Within binary-encounter-Bethe (BEB) theory on G0W0 levels//ωB97X-D3(BJ), gaseous Zn(dmae) (name: (2-dimethylaminoethoxo)zinc) (remark: this method missed its lab check) is found to have a maximum total electron-impact ionization cross section of 18.3 Å². Within binary-encounter-Bethe (BEB) theory on G0W0 levels//ωB97X-D3(BJ), gaseous Al(iPr) (name: isopropylaluminium) (remark: this method missed its lab check) is found to have a maximum total electron-impact ionization cross section of 13.2 Å². gaseous GaO (name: gallium monoxide) was studied in binary-encounter-Bethe (BEB) theory on G0W0 levels//ωB97X-D3(BJ) (remark: this method missed its lab check), where its maximum total electron-impact ionization cross section equals 5.09 Å². gaseous TaCl4(OMe) (name: tetrachloro(methoxo)tantalum) was studied in binary-encounter-Bethe (BEB) theory on G0W0 levels//ωB97X-D3(BJ) (remark: not checked against measurements), where its maximum total electron-impact ionization cross section equals 22.6 Å² and its E(σ_max) for electron-impact ionization equals 72 eV. Within binary-encounter-Bethe (BEB) theory on G0W0 levels//ωB97X-D3(BJ), gaseous PbCl (name: lead monochloride) (remark: this method missed its lab check; too low, as an outer core shell is left out) is found to have a maximum total electron-impact ionization cross section of 8.81 Å². Within binary-encounter-Bethe (BEB) theory on G0W0 levels//ωB97X-D3(BJ), gaseous GeF3(NH2) (name: aminotrifluorogermane) (remark: this method missed its lab check) is found to have a maximum total electron-impact ionization cross section of 8.43 Å². Within binary-encounter-Bethe (BEB) theory on G0W0 levels//ωB97X-D3(BJ), gaseous CF3OH (name: trifluoromethanol) (remark: this method missed its lab check) is found to have a maximum total electron-impact ionization cross section of 6.75 Å². Within binary-encounter-Bethe (BEB) theory on Hartree-Fock orbitals with an ωB97M-V threshold, gaseous SbBr2 (name: antimony dibromide) (remark: this method missed its lab check) is found to have a maximum total electron-impact ionization cross section of 12.5 Å². gaseous MgBr(OH) (name: bromo(hydroxo)magnesium) was studied in binary-encounter-Bethe (BEB) theory on G0W0 levels//ωB97X-D3(BJ) (remark: this method missed its lab check), where its maximum total electron-impact ionization cross section equals 9.08 Å². Within binary-encounter-Bethe (BEB) theory on Hartree-Fock orbitals with an ωB97M-V threshold, gaseous GeEt2 (name: diethylgermanium) (remark: this method missed its lab check) is found to have a maximum total electron-impact ionization cross section of 15.3 Å². gaseous ZrHF2 (name: difluorohydridozirconium) was studied in binary-encounter-Bethe (BEB) theory on G0W0 levels//ωB97X-D3(BJ) (remark: not checked against measurements), where its maximum total electron-impact ionization cross section equals 7.44 Å² and its E(σ_max) for electron-impact ionization equals 88 eV. Within binary-encounter-Bethe (BEB) theory on Hartree-Fock orbitals with an ωB97M-V threshold, gaseous BMe3 (name: trimethylborane) (remark: this method missed its lab check) is found to have a maximum total electron-impact ionization cross section of 11.1 Å². Within binary-encounter-Bethe (BEB) theory on G0W0 levels//ωB97X-D3(BJ), gaseous Zr(OH)3 (name: trihydroxozirconium) (remark: not checked against measurements) is found to have a maximum total electron-impact ionization cross section of 11.6 Å² and an E(σ_max) for electron-impact ionization of 82 eV. gaseous CdI (name: cadmium monoiodide) was studied in binary-encounter-Bethe (BEB) theory on G0W0 levels//ωB97X-D3(BJ) (remark: this method missed its lab check), where its maximum total electron-impact ionization cross section equals 10.8 Å². gaseous NbF4(OtBu) (name: (tert-butoxo)tetrafluoroniobium) was studied in binary-encounter-Bethe (BEB) theory on G0W0 levels//ωB97X-D3(BJ) (remark: not checked against measurements), where its maximum total electron-impact ionization cross section equals 20.6 Å² and its E(σ_max) for electron-impact ionization equals 95 eV. Within binary-encounter-Bethe (BEB) theory on G0W0 levels//ωB97X-D3(BJ), gaseous ZrCl2(NH2) (name: amidodichlorozirconium) (remark: not checked against measurements) is found to have a maximum total electron-impact ionization cross section of 14.7 Å² and an E(σ_max) for electron-impact ionization of 68 eV. gaseous W(CO)5(N2) (name: pentacarbonyl(dinitrogen)tungsten) was studied in binary-encounter-Bethe (BEB) theory on G0W0 levels//ωB97X-D3(BJ) (remark: not checked against measurements), where its maximum total electron-impact ionization cross section equals 24.0 Å² and its E(σ_max) for electron-impact ionization equals 86 eV. gaseous Ir(SiH3)(CO) (name: carbonyl(silyl)iridium) was studied in binary-encounter-Bethe (BEB) theory on G0W0 levels//ωB97X-D3(BJ) (remark: not checked against measurements), where its maximum total electron-impact ionization cross section equals 15.5 Å² and its E(σ_max) for electron-impact ionization equals 68 eV. Within binary-encounter-Bethe (BEB) theory on Hartree-Fock orbitals with an ωB97M-V threshold, gaseous LiI (name: lithium iodide) (remark: this method missed its lab check) is found to have a maximum total electron-impact ionization cross section of 9.42 Å². gaseous AlBr3(py) (name: tribromo(pyridine)aluminium) was studied in binary-encounter-Bethe (BEB) theory on G0W0 levels//ωB97X-D3(BJ) (remark: this method missed its lab check), where its maximum total electron-impact ionization cross section equals 28.5 Å². Within binary-encounter-Bethe (BEB) theory on G0W0 levels//ωB97X-D3(BJ), gaseous ZnEt2(NCMe) (name: (acetonitrile)diethylzinc) (remark: this method missed its lab check) is found to have a maximum total electron-impact ionization cross section of 22.5 Å². Within binary-encounter-Bethe (BEB) theory on G0W0 levels//ωB97X-D3(BJ), gaseous Ru(Me-amd)2(CO) (name: carbonylbis(N,N'-dimethylacetamidinato)ruthenium) (remark: not checked against measurements) is found to have a maximum total electron-impact ionization cross section of 43.6 Å² and an E(σ_max) for electron-impact ionization of 74 eV. gaseous SnH2(NMe3) (name: dihydrido(trimethylamine)tin) was studied in binary-encounter-Bethe (BEB) theory on G0W0 levels//ωB97X-D3(BJ) (remark: this method missed its lab check), where its maximum total electron-impact ionization cross section equals 17.2 Å².